Compound & Space group & System & Method & Energy relative to the P3m1 order with 8% unlike pairs [meV/atom] \\
\hline
Mo$_{2}$SSe$_{2}$Te & P3m1 & P3m1 ordered phase, 27% dissimilar pairs & rev-vdW-DF2 & 2.533 \\